Computed values

DFT (PBE) run on La2MoFeGe2 (space group P-4m2) finished: formation energy = -0.4 eV per atom